According to DFT (r2SCAN), a Fe dopant on a Ni site (Fe$_\text{Ni}$) in Pd-Ni-Cu compound Pd$_6$NiCu [P4/mmm] (1 in 4) has a ΔE$_{sub}$ of -0.83 eV.

According to LAK, Mg$_2$MnI$_6$ (magnesium manganese iodide) [P$\bar{3}$1m] (remark: doubtful) has a hole effective mass (harmonic mean over directions) of 1.121 m0.